Calculated properties

crystal & symmetry & case & method & electron affinity [eV] \\
\hline
ordered In0.2Ga0.6Al0.2P & R3m & (11-20)-oriented surface, 5.9 Å slab & hybrid DFT (HSE06) & 4.70 \\
3R-WS2 & - & isolated sheet, 1-layer slab & rev-vdW-DF2 & 3.99 \\
ordered Sc0.5In0.25Ga0.25N & P2_1/m & (0 1 0)-oriented surface, 6.3 Å slab & DFT-PBEsol & 3.46 \\
SnPtSe4 & P2/m & isolated sheet, number of layers: 2 & rVV10 & 4.92 \\
Sn2SeS3 & P-3m1 & sheet, 2 layers & r²SCAN+D3(BJ) & 5.21 \\
ordered Hf0.5Zr0.5Se2 & P2_1/m & isolated sheet, number of layers: 2 & PBE+D3(BJ) & 5.15 \\
NaAuTe & P6_3/mmc & (11-20)-oriented surface, 4.7 Å slab & MS2 & 3.09 \\
ordered Sn0.5Si0.5O2 & C222_1 & (1 1 0)-oriented surface, 10.2 Å slab & DFT (r2SCAN) & 5.53 \\